{"formula": "gas-phase dissociative ionization e⁻ + TiCl(NMe2)2 → Ti(NMe2)2 + Cl⁺ + 2 e⁻", "xc": "ωB97M-V//ωB97X-D3(BJ)", "remark": "not checked against measurements", "thermochemical threshold energy at 0 K [eV]": 18.13}
{"formula": "gas-phase dissociative electron attachment e⁻ + Rh(acac)(C2H4) → Rh(acac)⁻ + C2H4", "case": "acac: acetylacetonato", "xc": "ωB97M-V//ωB97X-D3(BJ)", "remark": "not checked against measurements; a ground state's spin is unsure; spin-contaminated", "thermochemical threshold energy at 0 K [eV]": 1.20}
{"formula": "gas-phase ion-pair formation e⁻ + TiCl4(OMe2) → TiCl4⁻ + Me2O⁺ + e⁻", "xc": "r2SCAN-D4//ωB97X-D3(BJ)", "remark": "not checked against measurements", "thermochemical threshold energy at 0 K [eV]": 7.40}
{"formula": "gas-phase dissociative ionization e⁻ + ZrCp(OH) → Zr(OH)⁺ + Cp + 2 e⁻", "xc": "PBE0-D3(BJ)//ωB97X-D3(BJ)", "remark": "not checked against measurements", "thermochemical threshold energy at 0 K [eV]": 10.73}
{"formula": "gas-phase dissociative ionization e⁻ + ZnMe(tBu) → ZnMe⁺ + tBu + 2 e⁻", "xc": "r2SCAN-D4//ωB97X-D3(BJ)", "remark": "not checked against measurements", "thermochemical threshold energy at 0 K [eV]": 9.73}
{"formula": "gas-phase dissociative electron attachment e⁻ + HfMe(NMe2) → Hf(NMe2) + CH3⁻", "xc": "B2GP-PLYP-D3(BJ)//ωB97X-D3(BJ)", "remark": "not checked against measurements; the spin-orbit correction may lower a closed shell slightly too much", "thermochemical threshold energy at 0 K [eV]": 3.07}
{"formula": "gas-phase dissociative ionization e⁻ + HNsBu2 → CH3CH2CH(CH3)NHC(CH3)CH2CH3⁺ + H + 2 e⁻", "case": "parent molecule: di-sec-butylamine", "xc": "B2GP-PLYP-D3(BJ)//ωB97X-D3(BJ)", "remark": "this method's mean absolute error is over its lab check's limit", "thermochemical threshold energy at 0 K [eV]": 8.32}
{"formula": "gas-phase dissociative ionization e⁻ + MoCp2(OMe) → MoCp(OMe) + Cp⁺ + 2 e⁻", "xc": "ωB97M-V//ωB97X-D3(BJ)", "remark": "not checked against measurements", "thermochemical threshold energy at 0 K [eV]": 11.55}
{"formula": "gas-phase electron-impact dissociative ionization InCl₂ + e⁻ → Cl⁺ + InCl + 2e⁻", "xc": "r2SCAN-D4//ωB97X-D3(BJ)", "remark": "not checked against measurements", "thermochemical threshold energy at 0 K [eV]": 15.07}
{"formula": "gas-phase electron-impact dissociative ionization e + CFCl₂Br → CFCl₂⁺ + Br + 2e", "xc": "B2GP-PLYP-D3(BJ)//ωB97X-D3(BJ)", "remark": "this method's mean absolute error is over its lab check's limit", "thermochemical threshold energy at 0 K [eV]": 10.61}
{"formula": "gas-phase dissociative electron attachment e⁻ + ZnMe(GeH3) → ZnMe⁻ + GeH3", "xc": "B2GP-PLYP-D3(BJ)//ωB97X-D3(BJ)", "remark": "not checked against measurements", "thermochemical threshold energy at 0 K [eV]": 2.15}
{"formula": "gas-phase ion-pair formation e⁻ + InMeCl2 → InCl2⁻ + CH3⁺ + e⁻", "xc": "PBE0-D3(BJ)//ωB97X-D3(BJ)", "remark": "not checked against measurements", "thermochemical threshold energy at 0 K [eV]": 9.35}
{"formula": "gas-phase dissociative electron attachment e⁻ + tBu → CMe2⁻ + CH3", "case": "parent molecule: tert-butyl radical", "xc": "ωB97M-V//ωB97X-D3(BJ)", "remark": "not checked against measurements", "thermochemical threshold energy at 0 K [eV]": 3.75}
{"formula": "neutral loss of CF₃ on electron ionization of gaseous GeH(CF₃) (products: GeH⁺ + CF₃ + 2 e⁻)", "xc": "r2SCAN-D4//ωB97X-D3(BJ)", "remark": "not checked against measurements", "thermochemical threshold energy at 0 K [eV]": 10.50}
{"formula": "gas-phase dissociative electron attachment e⁻ + Ti(NH2)(NMe2)2 → Ti(NH2)(NMe2) + NMe2⁻", "xc": "B2GP-PLYP-D3(BJ)//ωB97X-D3(BJ)", "remark": "not checked against measurements; a structure keeps a stray imaginary mode", "thermochemical threshold energy at 0 K [eV]": 3.19}
{"formula": "dissociative (e,2e) reaction of gas-phase AsO₂H leading to atomic O and rearranged As(O)H⁺", "xc": "r2SCAN-D4//ωB97X-D3(BJ)", "remark": "not checked against measurements", "thermochemical threshold energy at 0 K [eV]": 12.02}
{"formula": "gas-phase ion-pair formation e⁻ + CoCl2(py) → CoCl2⁻ + pyridine⁺ + e⁻", "case": "py: pyridine", "xc": "PBE0-D3(BJ)//ωB97X-D3(BJ)", "remark": "not checked against measurements", "thermochemical threshold energy at 0 K [eV]": 7.86}
{"formula": "gas-phase dissociative electron attachment e⁻ + AlMe(CF3) → Al(CF3) + CH3⁻", "xc": "ωB97M-V//ωB97X-D3(BJ)", "remark": "not checked against measurements", "thermochemical threshold energy at 0 K [eV]": 1.66}
{"formula": "dissociative electron attachment to gas-phase HfOBr₂ yielding HfOBr⁻ + Br", "xc": "B2GP-PLYP-D3(BJ)//ωB97X-D3(BJ)", "remark": "not checked against measurements", "thermochemical threshold energy at 0 K [eV]": 2.41}
{"formula": "gas-phase dissociative electron attachment e⁻ + ZrCl2(OEt) → ZrCl2⁻ + OEt", "xc": "r2SCAN-D4//ωB97X-D3(BJ)", "remark": "not checked against measurements; a structure keeps a stray imaginary mode", "thermochemical threshold energy at 0 K [eV]": 3.76}
{"formula": "gas-phase dissociative electron attachment e⁻ + In(OiPr) → In⁻ + OiPr", "xc": "CCSD(T)//ωB97X-D3(BJ)", "remark": "not checked against measurements; an atom's spin-orbit lowering may be too small", "thermochemical threshold energy at 0 K [eV]": 3.27}
{"formula": "gas-phase ion-pair formation e⁻ + IrMeF → IrMe⁺ + F⁻ + e⁻", "xc": "PBE0-D3(BJ)//ωB97X-D3(BJ)", "remark": "not checked against measurements; a ground state's spin is unsure", "thermochemical threshold energy at 0 K [eV]": 9.02}
{"formula": "gas-phase electron-impact dissociative ionization e + PHBr → PH⁺ + Br + 2e", "xc": "CCSD(T)//ωB97X-D3(BJ)", "remark": "not checked against measurements", "thermochemical threshold energy at 0 K [eV]": 12.76}
{"formula": "gas-phase dissociative ionization e⁻ + i-Si4H10 → SiH(SiH3)2⁺ + SiH3 + 2 e⁻", "xc": "r2SCAN-D4//ωB97X-D3(BJ)", "remark": "not checked against measurements", "thermochemical threshold energy at 0 K [eV]": 10.49}